HSE06 + spin-orbit coupling run on HfCoP (space group Pnma) finished: intrinsic charge-carrier density (ni, 300 K) = 9.2e+19 cm⁻³, intrinsic charge-carrier density (ni, 600 K) = 1.8e+20 cm⁻³, intrinsic charge-carrier density (ni, 900 K) = 3.3e+20 cm⁻³
r2SCAN + spin-orbit coupling run on GeTe (germanium telluride) (space group Pnma) (remark: The undoped crystal's own electrons and holes change the coefficient by 10 μV/K or more up to 10¹⁹ per cm³ at 600 K and up to 10²⁰ at 900 K, and the second set's often at heavier doping and lower temperature too. Those values, of which some even have their sign reversed, hang on the gap, and on giving electrons and holes the same relaxation time. r2SCAN usually makes a gap too narrow. HSE06 gives these bands a gap of 0.48 eV) finished: intrinsic charge-carrier density (ni, 300 K) = 6.6e+16 cm⁻³, intrinsic charge-carrier density (ni, 600 K) = 2.7e+18 cm⁻³, intrinsic charge-carrier density (ni, 900 K) = 1.3e+19 cm⁻³
r2SCAN + spin-orbit coupling run on La5B4N9 (space group Pbcm) finished: intrinsic charge-carrier density (ni, 900 K) = 2.3e+16 cm⁻³
r2SCAN + spin-orbit coupling run on alpha-NaFeO2-type SrHfN2 (space group R-3m) (remark: The undoped crystal's own electrons and holes change the coefficient by 10 μV/K or more up to 10¹⁸ per cm³ at 600 K and up to 10¹⁹ at 900 K, and the second set's often at heavier doping and lower temperature too. Those values, of which some even have their sign reversed, hang on the gap, and on giving electrons and holes the same relaxation time. r2SCAN usually makes a gap too narrow. HSE06 gives these bands a gap of 1.13 eV) finished: intrinsic charge-carrier density (ni, 300 K) = 1.4e+14 cm⁻³, intrinsic charge-carrier density (ni, 600 K) = 1.4e+17 cm⁻³, intrinsic charge-carrier density (ni, 900 K) = 2.1e+18 cm⁻³